Computed values

PBE predicts that HgGaS₂Cl (P2/m) has a formation energy per atom of -0.32 eV atom⁻¹.

WC gives Cu₂InGaO₄ (P-3m1) (remark: doubtful: it includes the strain energy of another functional's geometry) a formation energy per atom of -1.19 eV atom⁻¹.

PBE gives InGaO₃ (R3) (R3 chemical order, 88% hetero-pairs) a formation energy per atom of -1.65 eV atom⁻¹.

rSCAN predicts that W2Se3Te (P-3m1) (remark: doubtful: it includes the strain energy of another functional's geometry) has a formation energy per atom of -0.47 eV atom⁻¹.

r²SCAN predicts that Ni₂Zn₂SbAs (P4mm) (remark: doubtful: it includes the strain energy of another functional's geometry) has a formation energy per atom of -0.07 eV atom⁻¹.

PBE gives Mg₃Y₂As₄ (P-43m) a formation energy per atom of -0.76 eV atom⁻¹.

PBEsol predicts that BePr3PTe4 (P-43m) has a formation energy per atom of -0.82 eV atom⁻¹.

PET-OMat-S (machine-learned potential) gives HfWSi (P3m1) a formation energy per atom of 0.04 eV atom⁻¹.

PBE predicts that MnCu₇Bi₄ (Amm2) has a formation energy per atom of 0.12 eV atom⁻¹.

LDA gives TiMoS₄ (P-6m2) a formation energy per atom of -1.20 eV atom⁻¹.

PET-OMat-S (machine-learned potential) gives ordered NiGe₀.₂₅Si₀.₇₅ (Pm) a formation energy per atom of -0.42 eV atom⁻¹.

LDA predicts that SnMo₂Te₆ (P-3m1) (remark: doubtful: it includes the strain energy of another functional's geometry) has a formation energy per atom of -0.01 eV atom⁻¹.

r²SCAN gives Ta₃SbN₄O₄ (Cm) a formation energy per atom of -1.73 eV atom⁻¹.

PBEsol predicts that Tl₂Li₂SnS₄ (Ibam) has a formation energy per atom of -0.71 eV atom⁻¹.

PET-MAD-S 1.6 (machine-learned potential) gives Hf₃CN₂ (C2/m) a formation energy per atom of -1.71 eV atom⁻¹.

PBE+U predicts that Eu₃Ru₃GaAl₈ (P4/mmm) has a formation energy per atom of -0.35 eV atom⁻¹.

TPSS predicts that ordered Mg₀.₄Cd₀.₆O (I-4m2) (remark: doubtful: it includes the strain energy of another functional's geometry) has a formation energy per atom of -1.64 eV atom⁻¹.

In the lab, SnO (P4/nmm) shows a formation enthalpy of -1.455 eV/atom (298 K). SevenNet-l3i5 (machine-learned potential) predicts that romarchite (SnO) (remark: doubtful: it includes the strain energy of another functional's geometry) has a formation energy per atom of -1.28 eV atom⁻¹.

PET-MAD-S 1.6 (machine-learned potential) gives VW₂CN₂ (Cm) a formation energy per atom of -0.62 eV atom⁻¹.

PBE+D3(BJ) gives B3N2P (Amm2) a formation energy per atom of -0.28 eV atom⁻¹.

PBEsol predicts that Pb₂GeSiO₈ (Cmm2) has a formation energy per atom of -1.45 eV atom⁻¹.

PBEsol+D3 gives Cu₆AlSn (Pmm2) (remark: doubtful: it includes the strain energy of another functional's geometry) a formation energy per atom of -0.11 eV atom⁻¹.

PBE gives Ta₃V₃GaGe (R3) a formation energy per atom of -0.16 eV atom⁻¹.

PET-OMAD-S (machine-learned potential) predicts that InAlPAs (P3m1) has a formation energy per atom of -0.33 eV atom⁻¹.

PBEsol gives a 2D form of NiZnPCl (remark: doubtful: it includes the strain energy of another functional's geometry) a formation energy per atom of -0.02 eV atom⁻¹.

SevenNet-l3i5 (machine-learned potential) predicts that Pb2NbZrO6 (P4/mmm) has a formation energy per atom of -2.15 eV atom⁻¹.

PBE gives SiSn (I-4m2) a formation energy per atom of 0.37 eV atom⁻¹.

r²SCAN gives HfVSe₄ (P2₁/c) (remark: doubtful: it includes the strain energy of another functional's geometry) a formation energy per atom of -1.02 eV atom⁻¹.

r²SCAN+rVV10 predicts that Li2SbVO6 (R-3) has a formation energy per atom of -2.18 eV atom⁻¹.

PBE predicts that Fe7Ni (C2/m) (remark: doubtful: it includes the strain energy of another functional's geometry) has a formation energy per atom of 0.08 eV atom⁻¹.

WC gives Cs₅RbBr₆ (P2/m) a formation energy per atom of -2.11 eV atom⁻¹.

PBEsol predicts that HfMoNbN3 (Imm2) has a formation energy per atom of -1.21 eV atom⁻¹.